Calculated properties

1. Cu4Al2InGaO8 [#12]: HSE06 mean distance from Ga to its 6 nearest neighbours 2.005 Å, mean distance from In to its 6 nearest neighbours 2.122 Å
2. Y2Sc8AlGaN12 [#8]: HSE06 mean distance from Ga to its 6 nearest neighbours 2.187 Å, mean distance from Al to its 6 nearest neighbours 2.148 Å
3. Bi2In2Ga2Se9 [#12]: HSE06+D3 mean distance from Ga to its 6 nearest neighbours 2.669 Å
4. AlGaSiO5 [#36]: r2SCAN mean distance from Ga to its 6 nearest neighbours 2.012 Å
5. Hf8AlGaGe2B4 [#44]: r2SCAN (remark: doubtful: the cells may differ in a second way, such as a distortion that only some of them made, so their differences needn't come from the stated change) mean distance from Ga to its 6 nearest neighbours 2.935 Å, mean distance from Al to its 6 nearest neighbours 2.917 Å
6. Ta4V4Ga3Ge [P2/m]: r2SCAN mean distance from Ga to its 6 nearest neighbours 2.531 Å, mean distance from Ge to its 6 nearest neighbours 2.518 Å
7. AlGaTiO5 [#36]: r2SCAN mean distance from Ga to its 6 nearest neighbours 2.005 Å
8. La2AlGaO6 [#14]: PBEsol mean distance from Ga to its 6 nearest neighbours 1.972 Å, mean distance from Al to its 6 nearest neighbours 1.902 Å